Calculated properties

| Formula | Case | Functional | Remark | ΔEB(Ga 1s, initial state) with respect to the pristine-film Ga average [eV] | Change in the atom's initial-state Ga 1s binding energy on introducing the defect [eV] |
|---|---|---|---|---|---|
| amorphous phase of InGaZnO4 (3 K/ps quench) | Ga atom (bonded to 4 O; 3.17 Å from the defect) at an O vacancy holding two H (charge +2; as one H on metal and a hydroxyl; the missing O was bonded to 2 In and 1 Zn; nearest metals In at 2.1 Å, Zn at 2.1 Å, In at 2.2 Å, Ga at 2.9 Å and Zn at 3.4 Å) | DFT-r2SCAN | not checked against measurements; a learned potential made the glass; without the cell's charged background, about 0.2 eV higher per unit of positive charge; with the core hole its sign may differ | 0.08 | 0.08 |